First-principles data

* Mn7F18 (P-1): DFT-HSE06 calculated minimum direct band gap 0.74 eV
* Bi2MgIrO6 (P21/c, no. 14): DFT-r2SCAN magnetic moment at the Ir site 0.44 μB